* RhZrMg(100) surface (P4/nmm, tetragonal), t_film = 16.2 Å: r2SCAN+D3(BJ)-ATM density of states within about 0.2 eV of the Fermi level 0.595 states/eV per atom
* Mo3Zr2Si4(010) surface (P21/c, monoclinic), t_film = 6.7 Å: AM05 density of states within about 0.2 eV of the Fermi level 0.617 states/eV per atom